Task: estimate the r2SCAN result for Ru2CrV in Fm-3m (remark: the magnetic order is undecided).
Answer: maximum local moment m_max 2.68 μ_B, saturation magnetization 0.00 T, magnitude of the spin polarisation P at the Fermi energy 0.00 % and ferromagnetic stabilization energy relative to the lowest competing magnetic order -1 meV per magnetic atom

Q: What does r²SCAN+U give for SrMn3O4 in P3121 (remark: the magnetic order is undecided)?
A: The maximum local moment m_max is 3.99 μ_B, the saturation magnetization is 0.00 T and the ferromagnetic stabilization energy relative to the lowest competing magnetic order is -116 meV per magnetic atom.

Task: estimate the r2SCAN result for Nb2MnN3 in Cmcm.
Answer: maximum local moment m_max 3.38 μ_B, saturation magnetization 0.00 T, magnitude of the spin polarisation P at the Fermi energy 0.00 % and ferromagnetic stabilization energy relative to the lowest competing magnetic order -33 meV per magnetic atom

Q: What does r2SCAN give for V4Ba2As3Te in P4/mmm?
A: The maximum local moment m_max is 1.68 μ_B, the saturation magnetization is 0.00 T, the magnitude of the spin polarisation P at the Fermi energy is 0.00 % and the ferromagnetic stabilization energy relative to the lowest competing magnetic order is -161 meV per magnetic atom.

Task: estimate the r²SCAN+rVV10 result for Cr3LaAs3 in R3m.
Answer: maximum local moment m_max 3.36 μ_B, saturation magnetization 0.24 T, magnitude of the spin polarisation P at the Fermi energy 12 % and ferromagnetic stabilization energy relative to the lowest competing magnetic order -103 meV per magnetic atom

Q: What does r²SCAN+U+rVV10 give for Rh2Ga2FeCu3O9 in P-6m2 (remark: the magnetic order is undecided)?
A: The maximum local moment m_max is 3.57 μ_B and the saturation magnetization is 0.00 T.

Q: What does r²SCAN+rVV10 give for BiAlV3 in R-3m (remark: the magnetic order is undecided)?
A: The maximum local moment m_max is 0.56 μ_B, the saturation magnetization is 0.00 T, the magnitude of the spin polarisation P at the Fermi energy is 0.00 % and the ferromagnetic stabilization energy relative to the lowest competing magnetic order is -3 meV per magnetic atom.

Q: What does PBEsol give for Cu3Co2Y in Cmmm (remark: the magnetic order is undecided)?
A: The maximum local moment m_max is 1.08 μ_B, the saturation magnetization is 0.00 T, the magnitude of the spin polarisation P at the Fermi energy is 0.00 % and the ferromagnetic stabilization energy relative to the lowest competing magnetic order is -2 meV per magnetic atom.

Q: What does r²SCAN+U give for MoCoNi2O6 in P-1?
A: The maximum local moment m_max is 2.59 μ_B, the saturation magnetization is 0.00 T and the ferromagnetic stabilization energy relative to the lowest competing magnetic order is -71 meV per magnetic atom.

Task: estimate the r²SCAN+rVV10 result for CuCo3TaAs4 in Pm (remark: the magnetic order is undecided).
Answer: maximum local moment m_max 1.09 μ_B, saturation magnetization 0.09 T and magnitude of the spin polarisation P at the Fermi energy 30 %

Q: What does r2SCAN give for Fe2Ta in P63/mmc?
A: The maximum local moment m_max is 2.55 μ_B, the saturation magnetization is 1.24 T, the magnitude of the spin polarisation P at the Fermi energy is 35 % and the ferromagnetic stabilization energy relative to the lowest competing magnetic order is 43.5 meV per magnetic atom.

Q: What does r²SCAN+rVV10 give for CrAlCoBSe6 in P-3 (remark: the magnetic order is undecided)?
A: The maximum local moment m_max is 2.98 μ_B, the saturation magnetization is 0.17 T, the magnitude of the spin polarisation P at the Fermi energy is 20 % and the ferromagnetic stabilization energy relative to the lowest competing magnetic order is 0.0 meV per magnetic atom.

Task: estimate the r²SCAN+rVV10 result for BiFe in P-1 (remark: the magnetic order is undecided).
Answer: maximum local moment m_max 2.90 μ_B, saturation magnetization 0.65 T, magnitude of the spin polarisation P at the Fermi energy 43 % and ferromagnetic stabilization energy relative to the lowest competing magnetic order 0.0 meV per magnetic atom

Task: estimate the r²SCAN+rVV10 result for CuPt3CrS5 in Imm2.
Answer: maximum local moment m_max 3.22 μ_B, saturation magnetization 0.00 T, magnitude of the spin polarisation P at the Fermi energy 0.00 % and ferromagnetic stabilization energy relative to the lowest competing magnetic order -88 meV per magnetic atom

Task: estimate the r2SCAN result for Ni8Fe4Th in I4/mmm.
Answer: maximum local moment m_max 2.95 μ_B, saturation magnetization 1.09 T, magnitude of the spin polarisation P at the Fermi energy 52 % and ferromagnetic stabilization energy relative to the lowest competing magnetic order 36 meV per magnetic atom

Q: What does r2SCAN give for Ti7CaNa6Te14 in P-3 (remark: the magnetic order is undecided)?
A: The maximum local moment m_max is 1.04 μ_B and the saturation magnetization is 0.12 T.

Task: estimate the r²SCAN+rVV10 result for VTi2TeSe4 in P-1.
Answer: maximum local moment m_max 2.13 μ_B, saturation magnetization 0.00 T, magnitude of the spin polarisation P at the Fermi energy 0.00 % and ferromagnetic stabilization energy relative to the lowest competing magnetic order -17 meV per magnetic atom

Q: What does r2SCAN give for Ba2HfIrO6 in P-3m1 (remark: the magnetic order is undecided)?
A: The maximum local moment m_max is 0.58 μ_B, the saturation magnetization is 0.04 T, the magnitude of the spin polarisation P at the Fermi energy is 66 % and the ferromagnetic stabilization energy relative to the lowest competing magnetic order is 1 meV per magnetic atom.

Task: estimate the r2SCAN result for V6Ti5Sc2MgCaN15 in C2.
Answer: maximum local moment m_max 1.45 μ_B, saturation magnetization 0.00 T and magnitude of the spin polarisation P at the Fermi energy 0.00 %

Task: estimate the HSE06 result for CrMgPr2O6 in P-1 (remark: 4f moments left out).
Answer: maximum local moment m_max 1.64 μ_B, saturation magnetization 0.00 T and ferromagnetic stabilization energy relative to the lowest competing magnetic order -3 meV per magnetic atom

Task: estimate the r2SCAN result for Sc3Ge2 in I4/mcm (remark: the magnetic order is undecided).
Answer: maximum local moment m_max 0.09 μ_B, saturation magnetization 0.04 T, magnitude of the spin polarisation P at the Fermi energy 10 % and ferromagnetic stabilization energy relative to the lowest competing magnetic order 1 meV per magnetic atom

Q: What does r²SCAN+rVV10 give for NiZn3S5 in Pmn21?
A: The maximum local moment m_max is 1.40 μ_B, the saturation magnetization is 0.00 T and the ferromagnetic stabilization energy relative to the lowest competing magnetic order is -99.2 meV per magnetic atom.

Q: What does r²SCAN+rVV10 give for V2In2Te5 in P63/mmc?
A: The maximum local moment m_max is 2.53 μ_B, the saturation magnetization is 0.00 T and the ferromagnetic stabilization energy relative to the lowest competing magnetic order is -82 meV per magnetic atom.

Task: estimate the r2SCAN result for Ca2Fe3RuGe4 in P1 (remark: the magnetic order is undecided).
Answer: maximum local moment m_max 2.69 μ_B, saturation magnetization 0.00 T, magnitude of the spin polarisation P at the Fermi energy 0.00 % and ferromagnetic stabilization energy relative to the lowest competing magnetic order -2 meV per magnetic atom

Task: estimate the r²SCAN+U result for CaAgCoF6 in P212121.
Answer: maximum local moment m_max 3.12 μ_B, saturation magnetization 0.00 T and ferromagnetic stabilization energy relative to the lowest competing magnetic order -1 meV per magnetic atom

Q: What does r²SCAN+U give for MnLiF4 in I41md?
A: The maximum local moment m_max is 3.29 μ_B, the saturation magnetization is 0.70 T and the ferromagnetic stabilization energy relative to the lowest competing magnetic order is 2 meV per magnetic atom.

Task: estimate the r²SCAN+U result for FeCuBaO3 in P4/nmm.
Answer: maximum local moment m_max 3.72 μ_B, saturation magnetization 0.00 T and ferromagnetic stabilization energy relative to the lowest competing magnetic order -144 meV per magnetic atom

Task: estimate the r²SCAN+U+rVV10 result for ReFeF7 in P1 (remark: the magnetic order is undecided).
Answer: maximum local moment m_max 3.52 μ_B, saturation magnetization 0.22 T and ferromagnetic stabilization energy relative to the lowest competing magnetic order -12 meV per magnetic atom

Q: What does r2SCAN give for IrMn2 in I4/mmm?
A: The maximum local moment m_max is 3.71 μ_B, the saturation magnetization is 0.00 T, the magnitude of the spin polarisation P at the Fermi energy is 0.00 % and the ferromagnetic stabilization energy relative to the lowest competing magnetic order is -348 meV per magnetic atom.

Task: estimate the r²SCAN+U result for Cu2AcLaO6 in R32.
Answer: maximum local moment m_max 0.78 μ_B, saturation magnetization 0.00 T and ferromagnetic stabilization energy relative to the lowest competing magnetic order -156 meV per magnetic atom

Task: estimate the r²SCAN+U+rVV10 result for MnFeO2(OH) in Cmc21.
Answer: maximum local moment m_max 4.17 μ_B, saturation magnetization 0.00 T and ferromagnetic stabilization energy relative to the lowest competing magnetic order -126 meV per magnetic atom

Task: estimate the r²SCAN+rVV10 result for VZrTe4 in P2/m.
Answer: maximum local moment m_max 2.39 μ_B, saturation magnetization 0.00 T, magnitude of the spin polarisation P at the Fermi energy 0.00 % and ferromagnetic stabilization energy relative to the lowest competing magnetic order -23 meV per magnetic atom